With r²SCAN, we obtain for WHfB₂ (Amm2) an absorption cross section per unit volume of a small sphere in water from 400 to 700 nm of 15 μm²/μm³ and an absorption cross section per unit volume of a small sphere in water from 700 to 1350 nm of 3.4 μm²/μm³.
With r²SCAN, we obtain for AgAu7Ga2 (I4/mmm) an absorption cross section per unit volume of a small sphere in water from 400 to 700 nm of 26 μm²/μm³ and an absorption cross section per unit volume of a small sphere in water from 700 to 1350 nm of 1.2 μm²/μm³.
Calculations on Ga₄IrMg (C2/m) with r²SCAN yield an absorption cross section per unit volume of a small sphere in water from 400 to 700 nm of 13 μm²/μm³ and an absorption cross section per unit volume of a small sphere in water from 700 to 1350 nm of 4.2 μm²/μm³.
Calculations on InRh₃C (Pm3̄m) with r²SCAN yield an absorption cross section per unit volume of a small sphere in water from 400 to 700 nm of 14 μm²/μm³ and an absorption cross section per unit volume of a small sphere in water from 700 to 1350 nm of 3.7 μm²/μm³.
Calculations on In₂Ba₃Ge₂ (Immm) with r²SCAN yield an absorption cross section per unit volume of a small sphere in water from 400 to 700 nm of 13 μm²/μm³ and an absorption cross section per unit volume of a small sphere in water from 700 to 1350 nm of 4.5 μm²/μm³.
Calculations on Al₃Co₄Ti (I4/mmm) with r²SCAN yield an absorption cross section per unit volume of a small sphere in water from 400 to 700 nm of 11 μm²/μm³ and an absorption cross section per unit volume of a small sphere in water from 700 to 1350 nm of 6.3 μm²/μm³.
Calculations on AuLaGe (P6̄m2) with r²SCAN yield an absorption cross section per unit volume of a small sphere in water from 400 to 700 nm of 16 μm²/μm³ and an absorption cross section per unit volume of a small sphere in water from 700 to 1350 nm of 6.4 μm²/μm³.
Calculations on SnIn₅Ba₅ (P6̄m2) with r²SCAN yield an absorption cross section per unit volume of a small sphere in water from 400 to 700 nm of 17 μm²/μm³ and an absorption cross section per unit volume of a small sphere in water from 700 to 1350 nm of 4.6 μm²/μm³.